| formula | method | remark | log10 of the forward rate coefficient in s⁻¹ at 200 °C | log10 of the forward rate coefficient in s⁻¹ at 300 °C | log10 of the forward rate coefficient in s⁻¹ at 400 °C | log₁₀(k_−1/s⁻¹), reverse step, per site with θ = 1 for each reacting adsorbate, T = 300 °C |
|---|---|---|---|---|---|---|
| cyclo[CH(SiI2)CHCHCHCH]* -> (Cp)* + SiI2* on Si-terminated Mo3Si(110) | harmonic transition-state theory on r²SCAN+rVV10//rev-vdW-DF2 | the same calculation in rev-vdW-DF2 missed its lab check on barriers; the barrier may be too low, as DFT didn't follow the whole path; the barrier may be far too high, as the path may not begin at the reactant's lowest pose | 1.9 | 4.0 | 5.4 | 5.8 |